Task: estimate the r2SCAN result for B(Si)-N(Si) in diamond cubic Si (Fd-3m) (charge 0, C3v symmetry, atom: the defect's N, with 3 Si as neighbours).
Answer: on-site force constant (stiffest axis, with all other atoms held) 18.6 eV/Å², on-site force constant (middle axis, with all other atoms held) 18.3 eV/Å² and on-site force constant (softest axis, with all other atoms held) 5.76 eV/Å²

Task: estimate the r2SCAN result for C(O)-S(O) in monoclinic HfO2 (charge +1, at a 3-fold site of O, C1 symmetry, atom: the defect's C, with 1 S, 3 Hf and 2 O as neighbours).
Answer: on-site force constant (stiffest axis, with all other atoms held) 26.0 eV/Å², on-site force constant (middle axis, with all other atoms held) 17.3 eV/Å² and on-site force constant (softest axis, with all other atoms held) 6.63 eV/Å²

Task: estimate the r2SCAN result for B on Si's site next to C on O's site in α-quartz SiO2 (P3221) (charge +1, C1 symmetry, atom: the defect's B, with 2 O and 1 C as neighbours).
Answer: on-site force constant (stiffest axis, with all other atoms held) 59.7 eV/Å², on-site force constant (middle axis, with all other atoms held) 43.2 eV/Å² and on-site force constant (softest axis, with all other atoms held) 15.1 eV/Å²

Q: What does r2SCAN give for v(O)-H(i) in β-Ga2O3 (charge +1, at a 3-fold site of O, Cs symmetry, atom: the defect's H, with 1 Ga as neighbours) (remark: the H fills the vacancy)?
A: The on-site force constant (stiffest axis, with all other atoms held) is 9.90 eV/Å², the on-site force constant (middle axis, with all other atoms held) is 2.01 eV/Å², the on-site force constant (softest axis, with all other atoms held) is 1.89 eV/Å² and the harmonic zero-point energy with H less that with D is 55 meV.

Task: estimate the r2SCAN result for v(Al)-H(i) in wurtzite AlN (charge 0, Cs symmetry, atom: the defect's H, with 1 N as neighbours) (remark: the ground state's spin is unsure).
Answer: on-site force constant (stiffest axis, with all other atoms held) 38.9 eV/Å², on-site force constant (middle axis, with all other atoms held) 3.14 eV/Å², on-site force constant (softest axis, with all other atoms held) 3.12 eV/Å² and harmonic zero-point energy with H less that with D 90 meV

Task: estimate the r2SCAN result for O(N) in sinoite (Si2N2O) (charge -1, C1 symmetry, atom: the defect's O, with 2 Si as neighbours).
Answer: on-site force constant (stiffest axis, with all other atoms held) 54.5 eV/Å², on-site force constant (middle axis, with all other atoms held) 12.7 eV/Å² and on-site force constant (softest axis, with all other atoms held) 5.64 eV/Å²

Q: What does r2SCAN give for Si on C's site next to interstitial O in 4H-SiC (P63mc) (4H polytype, charge 0, C1 symmetry, atom: the defect's Si, with 1 O and 3 Si as neighbours) (remark: the structure changed as it relaxed)?
A: The on-site force constant (stiffest axis, with all other atoms held) is 44.5 eV/Å², the on-site force constant (middle axis, with all other atoms held) is 29.9 eV/Å² and the on-site force constant (softest axis, with all other atoms held) is 24.5 eV/Å².

Q: What does r2SCAN give for C(Al)-N(O) in α-Al2O3 (R-3c) (charge 0, C1 symmetry, atom: the defect's N, with 1 C and 3 Al as neighbours)?
A: The on-site force constant (stiffest axis, with all other atoms held) is 59.4 eV/Å², the on-site force constant (middle axis, with all other atoms held) is 25.3 eV/Å² and the on-site force constant (softest axis, with all other atoms held) is 13.0 eV/Å².

Task: estimate the r2SCAN result for F(O)-N(O) in HfZrO4 (Pc) (polar orthorhombic phase, Hf and Zr in alternate (001) planes, charge +2, at a 3-fold site of O, C1 symmetry, atom: the defect's F, with 2 Hf, 1 Zr and 2 O as neighbours) (remark: the structure may be metastable in r2SCAN).
Answer: on-site force constant (stiffest axis, with all other atoms held) 13.1 eV/Å², on-site force constant (middle axis, with all other atoms held) 6.62 eV/Å² and on-site force constant (softest axis, with all other atoms held) 3.97 eV/Å²

Task: estimate the r2SCAN result for C(O)-Zn(In) in bixbyite In2O3 (Ia-3) (charge +3, C1 symmetry, atom: the defect's C, with 2 O and 1 Zn as neighbours).
Answer: on-site force constant (stiffest axis, with all other atoms held) 55.5 eV/Å², on-site force constant (middle axis, with all other atoms held) 49.6 eV/Å² and on-site force constant (softest axis, with all other atoms held) 5.60 eV/Å²

Task: estimate the r2SCAN result for N on O's site next to Si on Ga's site in InGaZnO4 (P2/m) (Ga and Zn ordered in rows, charge +2, C1 symmetry, atom: the defect's Si, with 4 O and 1 N as neighbours).
Answer: on-site force constant (stiffest axis, with all other atoms held) 44.6 eV/Å², on-site force constant (middle axis, with all other atoms held) 42.7 eV/Å² and on-site force constant (softest axis, with all other atoms held) 22.2 eV/Å²

Task: estimate the r2SCAN result for P(Ge) in Ge-I (at the measured lattice, charge +1, Td symmetry, atom: the defect's P, with 4 Ge as neighbours).
Answer: on-site force constant (stiffest axis, with all other atoms held) 10.8 eV/Å², on-site force constant (middle axis, with all other atoms held) 10.8 eV/Å² and on-site force constant (softest axis, with all other atoms held) 10.8 eV/Å²

Task: estimate the r2SCAN result for Si(N) in beta-Si3N4 (charge -1, C1 but nearly Cs symmetry, atom: the defect's Si, with 3 Si as neighbours).
Answer: on-site force constant (stiffest axis, with all other atoms held) 31.2 eV/Å², on-site force constant (middle axis, with all other atoms held) 19.4 eV/Å² and on-site force constant (softest axis, with all other atoms held) 12.5 eV/Å²

Q: What does r2SCAN give for C on P's site next to S on P's site in zinc-blende InP (F-43m) (charge 0, Cs symmetry, atom: the defect's C, with 4 In as neighbours)?
A: The on-site force constant (stiffest axis, with all other atoms held) is 12.6 eV/Å², the on-site force constant (middle axis, with all other atoms held) is 11.9 eV/Å² and the on-site force constant (softest axis, with all other atoms held) is 10.9 eV/Å².

Q: What does r2SCAN give for C(O)-H(i) in monoclinic ZrO2 (charge +1, at a 3-fold site of O, C1 symmetry, atom: the defect's C, with 1 H, 1 O and 3 Zr as neighbours)?
A: The on-site force constant (stiffest axis, with all other atoms held) is 41.3 eV/Å², the on-site force constant (middle axis, with all other atoms held) is 24.9 eV/Å² and the on-site force constant (softest axis, with all other atoms held) is 10.7 eV/Å².

Q: What does r2SCAN give for As(Ga)-Be(Ga) in zinc-blende GaAs (charge -1, Cs symmetry, atom: the defect's Be, with 4 As as neighbours)?
A: The on-site force constant (stiffest axis, with all other atoms held) is 7.01 eV/Å², the on-site force constant (middle axis, with all other atoms held) is 6.86 eV/Å² and the on-site force constant (softest axis, with all other atoms held) is 6.82 eV/Å².